Calculated properties

Calculations on a H interstitial (H_i) in trigonal Te (P3121) with r²SCAN+rVV10 with HSE06 band edges (remark: a charge may not be stable; a further charge may be stable; this method missed its lab check) yield a highest stable charge of 1 e and a lowest stable charge of -1 e.

Calculations on a Mg-for-As substitution (Mg_As) in alpha-As2Te3 (4i lattice site, nearest-neighbour shell of 6 Te atoms, mean separation 2.88 Å) with DD-RSH-CAM (remark: this method missed its lab check) yield a highest stable charge of 0.00 e and a lowest stable charge of -1 e.

With DD-RSH-CAM, we obtain for Al on Zr's site in Pb2ZrTiO6 (R3m) (remark: a further charge may be stable; this method missed its lab check) a highest stable charge of 2 e and a lowest stable charge of -1 e.

Calculations on a Re-for-In substitution (Re_In) in bixbyite In2O3 (Ia-3) (Wyckoff 24d, CN = 6 (O), d_avg = 2.19 Å) with r²SCAN with HSE06 band edges (remark: a lower state may be missing; a further charge may be stable) yield a highest stable charge of 4 e and a lowest stable charge of 1 e.

With r²SCAN with HSE06 band edges, we obtain for a Ru interstitial (Ru_i) in anatase TiO2 (remark: a lower state may be missing; a further charge may be stable) a highest stable charge of 6 e and a lowest stable charge of 0.00 e.

Calculations on an Ar interstitial (Ar_i) in rhombohedral GeTe with HSE06 (remark: the carriers may be the host's own; a charge may not be stable; a lower state may be missing; the guest may have taken a host atom's site; this method missed its lab check) yield a highest stable charge of 0.00 e and a lowest stable charge of -2 e.

With HSE06, we obtain for a B interstitial (B_i) in C-type Dy2O3 (remark: a lower state may be missing; a further charge may be stable; this method missed its lab check) a highest stable charge of 3 e and a lowest stable charge of -1 e.

Calculations on C on Ga's site in zinc-blende GaSb (F-43m) with HSE06 (remark: a lower state may be missing; this method missed its lab check) yield a highest stable charge of 1 e.